First-principles data

formula & symmetry & system & theory & remark & formation energy [eV] \\
\hline
HfZrSi$_2$O$_8$ & I-4m2, #119 & neutral O interstitial (O$_{\mathrm{i}}$), 36-atom supercell, elemental reference states & DFT (PBE) & - & 2.5 \\
MoCoSi & F-43m, #216 & neutral Si-on-Mo antisite defect (SiMo), 24-atom supercell, elemental reference states & DFT (PBE) & - & -1.3 \\
WSiC$_2$ & P6$_3$mc, #186 & neutral C vacancy (VC) (3-fold site), 32-atom supercell, elemental reference states & MACE-MPA-0 (machine-learned potential) & - & 1.3 \\
ordered AlP$_{0.5}$As$_{0.5}$ & R3m, #160 & neutral P vacancy (VP), biaxial ε$_∥$ = +1.2% in (0001) ({111} in cubic indices), 28 atoms/cell, μ$_i$ from the pure elements & r2SCAN+rVV10 & doubtful: it includes the strain energy of another functional's geometry & 4.9 \\